{"compound": "bare Mo(110) slab", "system": "reaction C7H15F3NSi* → CH2* + C6H13F3NSi* at a full inhibitor layer of (dimethylamino)dimethyl(3,3,3-trifluoropropyl)silane (bound by SiMe2(C2H4CF3)(NMe2) → SiC7H15NF3* + ½ H2; 2.0 per nm²), 1.54 nm² cell", "method": "rev-vdW-DF2//r2SCAN+rVV10", "remark": "r2SCAN+rVV10 missed its lab check on layers' densities and losses; the reference surface relaxed to a lower form", "activation energy E_a [eV]": 0.31}
{"compound": "TiN(111), with a full layer of O in the places of the next N, and H on one O in three, carrying the product of O-H* + CoCp2 → O-Co(C5H5)* + CpH", "system": "reaction Co(C5H5)* + H2 → CoH* + CpH, 0.93 nm² cell", "method": "optB88-vdW//r2SCAN+rVV10", "remark": "not checked against measurements; the precursor's own reaction is doubtful; the reference surface isn't in its lowest form", "activation energy E_a referenced to the adsorbed state [eV]": 0.60, "ΔE_TS (vs. separated reactants) [eV]": 0.47, "maximum activation energy from any minimum along the reaction path [eV]": 0.73, "ΔE_r for forming the adsorbed products from the non-interacting reactants [eV]": 0.14, "overall reaction energy, separated reactants to separated products [eV]": 2.01, "reaction energy from the separated reactants to the separated products, with the surface annealed [eV]": 1.81}
{"compound": "hydroxylated monoclinic ZrO₂(1̄11) with 4.5 bridging OH nm⁻²", "system": "reaction O-H* + MoO2(acac)2 → O-MoO2(acac)* + Hacac (MoO2(acac)2 = bis(acetylacetonato)dioxomolybdenum), 1.33 nm² cell", "method": "HSE06-D3(BJ)//r2SCAN+rVV10", "remark": "r2SCAN+rVV10 missed its lab check on barriers; includes a rearrangement of the surface", "activation energy E_a referenced to the adsorbed state [eV]": 0.84}
{"compound": "clean distorted cubic-phase TaN(100)", "system": "reaction Ru(chd)(CO)3 → RuC9H8O3* (in which its C bonds to the surface's N; Ru(chd)(CO)3 = tricarbonyl(1,3-cyclohexadiene)ruthenium), 1.54 nm² cell", "method": "optB88-vdW//r2SCAN+rVV10", "remark": "r2SCAN+rVV10 missed its lab check on barriers; a structure isn't fully relaxed; its electronic state is in doubt; the ideal slab's distortion is peculiar to this cell", "activation energy E_a referenced to the adsorbed state [eV]": 1.19, "ΔE_TS (vs. separated reactants) [eV]": -1.71}
{"compound": "amorphous HfO₂ with 6.7 OH/nm²", "system": "reaction C8H11O3Si* + H2O → C8H12O3Si + OH* at a full inhibitor layer of trimethoxy(phenyl)silane (bound by SiPh(OMe)3 + H* → SiC8H11O2* + CH4O; 2.5 per nm²), 1.19 nm² cell", "method": "HSE06-D3(BJ)//r2SCAN+rVV10", "remark": "r2SCAN+rVV10 missed its lab check on layers' densities and losses; a higher saddle may lie on the way; an unconfirmed saddle; one patch of a glass that a learned potential made", "activation energy E_a referenced to the adsorbed state [eV]": 1.12, "ΔE_TS (vs. separated reactants) [eV]": 0.50}
{"compound": "hydrogen-passivated Si₀.₅Ge₀.₅(100)-(2×1) surface with a single H on every dimer atom", "system": "reaction Ge-H* + RuO4 → Ge-(RuO4·H)*, 1.22 nm² cell", "method": "optB88-vdW//r2SCAN+rVV10", "remark": "r2SCAN+rVV10 missed its lab check on barriers; a lower, reacted state exists; one random arrangement of the alloy", "activation energy E_a referenced to the adsorbed state [eV]": 0.07}
{"compound": "bare Pt(111) slab", "system": "reaction C2H3O2* → C2H2O + HO* at a full inhibitor layer of acetic acid (bound by AcOH → C2H3O2* + ½ H2; 7.2 per nm²), 1.67 nm² cell", "method": "RPBE//r2SCAN+rVV10", "remark": "r2SCAN+rVV10 missed its lab check on layers' densities and losses; a higher saddle may lie on the way; the saddle may be that of another motion", "activation energy E_a [eV]": 3.14}
{"compound": "W native oxide, modeled as a-WO₃ with 4.1 OH/nm²", "system": "reaction C5H13O2Si* + H* → C3H8 + C2H6O2Si* at a full inhibitor layer of trimethoxy(propyl)silane (bound by Si(nPr)(OMe)3 + H* → SiC5H13O2* + CH4O; 2.0 per nm²), 1.46 nm² cell", "method": "ωB97M-V//r2SCAN+rVV10", "remark": "r2SCAN+rVV10 missed its lab check on layers' densities and losses; a higher saddle may lie on the way; a lower path may exist; one patch of a glass that a learned potential made", "activation energy E_a [eV]": 2.32}